At the RPBE on rescaled r2SCAN geometries level, the V_Ti–He complex in Ti$_{5}$Si$_{3}$ (pentatitanium trisilicide) in P6$_{3}$/mcm (lowest-energy Ti site, He coordinated by 8 Ti and 6 Si) (remark: not checked against measurements) shows a vacancy trapping energy of interstitial helium neglecting zero-point energy (positive when trapping is favorable) of 0.91 eV and a trapping energy of interstitial helium at the vacancy (positive if trapping is favourable, including r2SCAN zero-point energy) of 0.90 eV.